1. Lu6Ge4O17 (space group P2/c), (10-2) surface, ending in O over half a plane of O and Lu: r²SCAN surface formation energy 1.2 J m⁻²
2. PrSO₄Cl (space group #14), (010)-oriented surface, terminated by O (out of SO₂), with Cl, SO (out of SO₂), O, O, Pr, Pr, O, O and SO₂ beneath: r²SCAN surface formation energy 0.7 J m⁻²